Computed values

compound  system  functional  remark  result
tetragonal rutile stannic oxide  Os substituting for Sn (OsSn), total spin moment of 1 μB in the +3 charge state and 0 μB in the +2 charge state  DFT (r2SCAN)  one charge would lose its carrier to a band; this method missed its lab check  transition level ε(3+/2+) measured from the VBM -0.40 eV; transition level ε(3+/2+) measured down from the CBM 2.18 eV
Mo-substitutional Ca in freestanding ML 2H-MoS2  -  r2SCAN+rVV10  such values missed their lab check  transition level ε(-/2-) measured from the VBM 1.79 eV; transition level ε(-/2-) measured down from the CBM -0.02 eV; ε(-1/-2) − E_vac -4.37 eV